Simulation summary

Task: estimate the PBEsol result for polar orthorhombic (Pca21) Hf0.5Zr0.5O2 with Al on 6.25% of the cation sites and P on 6.25% of the cation sites (stress-free, one quasi-random Hf14Zr14Al2P2O64 cell).
Answer: direction-averaged clamped-strain static permittivity 25.1, εa at fixed strain (static, long axis) 20.8, strain-clamped static dielectric constant εbb 25.6 and clamped static relative permittivity along the polar axis c 28.8

Task: estimate the r2SCAN+rVV10 result for monoclinic (P21/c) HfO2 with Mg on 6.25% of the cation sites and compensating vacancies on 3.12% of the O sites (clamped to the polar phase's (111) plane at -2% biaxial strain, in its own lowest orientation, one quasi-random Hf30Mg2O62 cell) (remark: not checked against measurements; the monoclinic phase is strongly distorted).
Answer: direction-averaged clamped-strain static permittivity 19.8, εzz(0) at fixed strain, z along the film normal, long axis ≈55° and twofold axis ≈55° from z, z within its acute angle 19.4, average high-frequency dielectric constant ε∞ 4.47, smallest principal component of the clamped static dielectric tensor 15.5, middle principal static relative permittivity at fixed strain 19.7 and largest principal static εr at constant strain 24.3

Task: estimate the HSE06 result for HfO2:Mg,W (6.25 and 6.25 cat%, respectively) in the monoclinic P21/c phase (stress-free, Hf28Mg2W2O64 SQS supercell, one configuration).
Answer: direction-averaged clamped-strain static permittivity 18.3, smallest principal component of the clamped static dielectric tensor 15.0, middle principal static relative permittivity at fixed strain 19.1 and largest principal static εr at constant strain 20.7

Q: What does HSE06 give for polar orthorhombic (Pca21) HfO2 with Ca on 3.12% of the cation sites and Ta on 6.25% of the cation sites (stress-free, one quasi-random Hf29Ta2CaO64 cell)?
A: The direction-averaged clamped-strain static permittivity is 21.4, the εa at fixed strain (static, long axis) is 18.9, the strain-clamped static dielectric constant εbb is 23.5 and the clamped static relative permittivity along the polar axis c is 21.9.